Simulation summary

KCu2TaSe4 (Pm, no. 6), neutral Ta_Cu (site 2 of 2), 32-atom cell by DFT-r2SCAN → mean outward shift of the defect site's first shell of neighbours 0.051 Å, largest shift of a host atom 0.145 Å
RbSbO2 (C2/c), neutral Sb vacancy, 32-atom cell by DFT-HSE06 → mean outward shift of the defect site's first shell of neighbours 0.894 Å, largest shift of a host atom 2.266 Å
K8Na3Tl13 (R-3m, no. 166), neutral v_K (12-fold site), 24-atom cell by DFT-r2SCAN → mean outward shift of the defect site's first shell of neighbours -0.105 Å, largest shift of a host atom 0.232 Å
Mg2CoAl3 (P6_3/mmc, no. 194), neutral Mg_Co, 36-atom cell by DFT-r2SCAN → mean outward shift of the defect site's first shell of neighbours 0.186 Å, largest shift of a host atom 0.205 Å
La2RuNi3Si4 (P-4m2, no. 115), neutral v_La, 30-atom cell by DFT-r2SCAN → mean outward shift of the defect site's first shell of neighbours -0.053 Å, largest shift of a host atom 0.150 Å
Al2Te2ClI (Cm, no. 8), neutral v_Te (site 2 of 2), 36-atom cell by r2SCAN+D3(BJ) → mean outward shift of the defect site's first shell of neighbours -0.161 Å, largest shift of a host atom 1.019 Å
Ta4VMoC4 (P-1, no. 2), neutral Va_C (next to 1 Mo, 3 Ta and 2 V), 30-atom cell by DFT-r2SCAN → mean outward shift of the defect site's first shell of neighbours 0.039 Å, largest shift of a host atom 0.109 Å
CdHg2ZnTe4 (P-4m2, no. 115), neutral v_Te (next to 2 Hg and 2 Zn), 32-atom cell by DFT-r2SCAN → mean outward shift of the defect site's first shell of neighbours -0.184 Å, largest shift of a host atom 0.941 Å
Tl3FeCl5 (Fmmm), neutral Tl vacancy (9-fold site), 36-atom cell by DFT-PBEsol → mean outward shift of the defect site's first shell of neighbours 0.035 Å, largest shift of a host atom 0.146 Å
Ti6RuCu5 (Cm, no. 8), neutral Ru_Cu (site 3 of 3), 36-atom cell by DFT-r2SCAN → mean outward shift of the defect site's first shell of neighbours 0.000 Å, largest shift of a host atom 0.080 Å
CoAu2CuSn4 (P3m1, no. 156), neutral v_Sn (next to 3 Au and 3 Cu), 32-atom cell by DFT-r2SCAN → mean outward shift of the defect site's first shell of neighbours 0.001 Å, largest shift of a host atom 0.070 Å
In3Ga2P4As (Cm, no. 8), neutral v_P (site 2 of 4), 30-atom cell by DFT-r2SCAN → mean outward shift of the defect site's first shell of neighbours -0.160 Å, largest shift of a host atom 0.479 Å
TaNbW6 (Cmmm, no. 65), neutral Ta_Nb, 32-atom cell by DFT-r2SCAN → mean outward shift of the defect site's first shell of neighbours 0.002 Å, largest shift of a host atom 0.006 Å
RhCu7 (Fm-3m, no. 225), neutral Rh_Cu (next to 12 Cu), 32-atom cell by DFT-r2SCAN → mean outward shift of the defect site's first shell of neighbours 0.028 Å, largest shift of a host atom 0.028 Å
CdZnTe2 (P3m1, no. 156), neutral Zn_Cd, 36-atom cell by DFT-HSE06 → mean outward shift of the defect site's first shell of neighbours -0.134 Å, largest shift of a host atom 0.151 Å
MgCdTe2 (Pmn21), neutral Cd vacancy, 32-atom cell by DFT-r2SCAN → mean outward shift of the defect site's first shell of neighbours -0.197 Å, largest shift of a host atom 0.249 Å